Calculated properties

The reaction AlCl* + F* + SiCl4(g) → AlCl2* + SiFCl3(g) at a top Al atom (originally bonded to 2 O and 2 F) on amorphous Al2O3 with 7.2 F/nm² (in-plane supercell area: 1.11 nm2) was studied in RPBE//r²SCAN+rVV10 (remark: not checked against measurements; a state may be metastable; one patch of a glass that a learned potential made; the surface is metastable, as it has a lower form), where its reaction energy of the ligand's uptake equals -0.22 eV.
The reaction Hf(SCH3)* + CH3SH(g) → Hf(SCH3)2* + H* (on O) at a top Hf atom (originally bonded to 6 O) on bare monoclinic HfO2(-111) (1.31 nm² cell) was studied in rev-vdW-DF2//r²SCAN+rVV10 (remark: not checked against measurements), where its reaction energy of the ligand's uptake equals -1.18 eV.
Within r²SCAN+rVV10, the reaction Al* + F* + HI(g) → AlI* + HF(g) at a top Al atom (originally bonded to 5 F) on amorphous-phase AlF3 (in-plane supercell area: 1.39 nm2) (remark: not checked against measurements; one site of one small amorphous model) is found to have a reaction energy of the ligand's uptake of 0.51 eV.